Cu₂Mn₂AsSb in P4mm (-1.2% uniaxial strain along [001]) was studied in PBEsol (remark: not the ground state), where its DOS within ~0.2 eV of E_F equals 0.616 states/eV per atom, its spin polarization near the Fermi level equals -39.82 %, its maximum local spin moment equals 3.543 μ_B, its energy difference ΔE with respect to the unstrained lattice equals 0.562 meV/atom and its uniaxial stress (tension positive) equals -1.031 GPa.
BiBa2NbO6 in P4/mmm was studied in PBEsol, where its DOS within ~0.2 eV of E_F equals 0.131 states/eV per atom.
Within PBEsol, La2PdNiGa4 in Amm2 (+1% uniaxial strain along [010]) is found to have a DOS within ~0.2 eV of E_F of 0.672 states/eV per atom, an energy difference ΔE with respect to the unstrained lattice of 0.745 meV/atom and a uniaxial stress (tension positive) of 1.275 GPa.
HfSi2C3 in P3m1 was studied in LAK, where its DOS within ~0.2 eV of E_F equals 0.138 states/eV per atom.
RuRhAl2 in P4/mmm (at 12 GPa) was studied in PBE, where its DOS within ~0.2 eV of E_F equals 0.373 states/eV per atom and its average v_F equals 5.896 10⁵ m/s.
Within PBE, Hf₂Au₃In₃ in Amm2 is found to have a DOS within ~0.2 eV of E_F of 0.496 states/eV per atom.
Within PBEsol, Sc₂PbSnO₆ in P4/mmm (remark: doubtful) is found to have a DOS within ~0.2 eV of E_F of 0.685 states/eV per atom.
C54 TiSi2 in Fddd (+2% biaxial strain in the (001) plane, other dimensions held) was studied in r²SCAN, where its DOS within ~0.2 eV of E_F equals 0.348 states/eV per atom.
MnFePtCo₅ in Pmmm was studied in LAK, where its DOS within ~0.2 eV of E_F equals 0.516 states/eV per atom, its spin polarization near the Fermi level equals -46.24 % and its maximum local spin moment equals 3.639 μ_B.
La₂CoAlO₆ in P4/mmm (at 4 GPa) was studied in PBE (remark: doubtful), where its DOS within ~0.2 eV of E_F equals 0.198 states/eV per atom, its maximum local spin moment equals 0.000 μ_B and its spin polarization near the Fermi level equals -22.31 %.
Within PBEsol, HgAlZr₂O₆ in Pmm2 (at 5 GPa) is found to have a DOS within ~0.2 eV of E_F of 0.214 states/eV per atom.
Within r²SCAN, NaSn3 in Pm-3m (remark: doubtful) is found to have a DOS within ~0.2 eV of E_F of 0.424 states/eV per atom and an average v_F of 7.500 10⁵ m/s.